First-principles data

r²SCAN run on ZnO (P6₃mc, No. 186), hexagonal wurtzite, tensile loading parallel to [21̄1̄3], cell otherwise free to deform finished: initial modulus of elasticity = 119 GPa
r²SCAN run on GeTe (R3m), polar rhombohedral structure, in tension along [10-11], other stresses relaxed finished: initial modulus of elasticity = 29.9 GPa
r²SCAN run on AlTi (P4/mmm, No. 123), CuAu-type (L1_0), uniaxial-stress compression along [110] finished: initial modulus of elasticity = 169 GPa